Calculated properties

crystal; space group; system; functional; result
RuAl; No. 221; [001] step on the (110) surface, 1 ML step without reconstruction, from vicinal (430) (w_terrace = 14.7 Å), 2nd most stable step-edge termination at mid-range μ in PBEsol, CN_min = 8 (Ru), ΔN_Al = −0.5 per period referenced to bulk and terraces, at the 13-coordinate Al site, neighbour cutoff 3.09 Å; DFT-PBEsol; "outward displacement from the bulk site (normal to the vicinal surface) -0.15 Å; mean change in its bond lengths from the bulk -1.7 %"
NiAl; Pm-3m; step along [011] on the Al-ended (100) surface, unreconstructed, one layer high, from the vicinal (2 -1 1) surface with terraces 4.0 Å wide, third lowest-energy edge termination in PBEsol at midway chemical potentials, whose least coordinated atom is Al with 4 neighbours, with 1 more Al atom per period than the crystal and its terraces would have, for the Al atom with 4 neighbours within 2.98 Å; DFT-PBEsol; "outward displacement from the bulk site (normal to the vicinal surface) -0.23 Å; mean change in its bond lengths from the bulk -4.7 %"
NiSi₂; -; type A step (close-packed edge, {100}-type riser) between (111) terraces, fluorite structure, unreconstructed, full Si-Ni-Si trilayer termination, single-layer step on vicinal (112), terrace width 8.8 Å, second most stable edge in PBEsol at midpoint chemical potentials, lowest-coordinated edge atom 5-fold Si, 1 excess Si per period relative to bulk and terraces, for the 5-fold coordinated Si atom (2.80 Å cutoff); DFT-PBEsol; "outward displacement from the bulk site (normal to the vicinal surface) -0.26 Å; mean change in its bond lengths from the bulk -3.0 %"
CoSi₂; -; open [112̄] step on the (111) surface, fluorite structure, unreconstructed, terrace ending in a whole Si-Co-Si layer, one layer high, from the vicinal (153) surface with terraces 5.6 Å wide, second lowest-energy edge termination in PBEsol at midway chemical potentials, whose least coordinated atom is Si with 5 neighbours, stoichiometric, for the Co atom with 5 neighbours within 2.76 Å; DFT-PBEsol; "outward displacement from the bulk site (normal to the vicinal surface) -0.03 Å; mean change in its bond lengths from the bulk -1.2 %; centre of its occupied d states (relative to the Fermi level) -1.76 eV"
Cu; No. 225; [11̄2] step on the (110) surface, unreconstructed monolayer-high step modeled by a (5 3 1̄) vicinal slab with 4.1 Å terraces, at the Cu site having 8 neighbors within a radius of 3.03 Å; DFT-PBEsol; "outward displacement from the bulk site (normal to the vicinal surface) -0.05 Å; mean change in its bond lengths from the bulk -1.2 %; centre of its occupied d states (relative to the Fermi level) -2.47 eV"
WSi₂; No. 139; (112) face, C11b-type, slab thickness 15.7 Å, 1×1 surface cell, atoms relaxed, interplanar spacing at the cut 0.67 Å, Si termination on both faces, W site at depth 0.87 Å from the outermost atom; DFT-r2SCAN; "outward displacement from the bulk site -0.10 Å; lateral displacement from the bulk site 0.09 Å; Bader charge 0.20 e; shortest W-Si distance 2.472 Å"